First-principles data

Formula & Method & Result \\
\hline
monoclinic XeF₄(10-2)/tetragonal CuGaSe₂(110) heterojunction & r2SCAN+rVV10 with HSE06 band edges & valence-band offset (film minus the substrate) -1.92 eV; conduction-band offset (film minus the substrate) 1.36 eV \\
LaGa₂ in contact with AlSb(001) & r²SCAN & interface energy -0.18 J/m² \\